NbTi2HfN4 in P4mm, tetragonal, +1.5% equibiaxial strain in (100)
functional: PET-MAD-S 1.6 (machine-learned potential)
E(ε) − E(0): 5.945 meV atom⁻¹
average in-plane stress (σxx + σyy)/2 (tensile > 0): 5.944 GPa

Al8Au4Y in I4/mmm, tetragonal, lattice parameters set to YCu4Al8 values
functional: DFT-PBE
electronic density of states near the Fermi level (within about 0.4 eV): 0.263 states/eV per atom

CsCl-type ruthenium aluminide, +2.4% biaxial strain parallel to (001), zero out-of-plane strain
functional: DFT-r2SCAN
lowest zone-center optical phonon frequency (negative if imaginary): 293.1 cm⁻¹

ordered Zr0.5Hf0.5O2 in P-4m2, tetragonal
functional: PBEsol0
calculated min. direct gap: 6.792 eV

ordered Sc0.5In0.5N in P4/mmm, tetragonal, [110] axis strained uniaxially by +3.6%
functional: GW (G0W0 from PBE)
calculated band gap: 0.59 eV

GaNaSe2 in I4/mcm, tetragonal
functional: PET-OMat-S (machine-learned potential)
B0: 26 GPa

GeReS2Se2 in P3m1, trigonal, lattice parameters set to SnReS2Se2 values
functional: rev-vdW-DF2
electronic density of states near the Fermi level (within about 0.2 eV): 0.500 states/eV per atom
near-EF spin polarization: 42.81 %
maximum atom-resolved spin moment: 0.765 μB

PtTi4Si3 in Pm, monoclinic, [001] axis strained uniaxially by -1.5%
functional: DFT-PBE
calculated band gap: 0.00 eV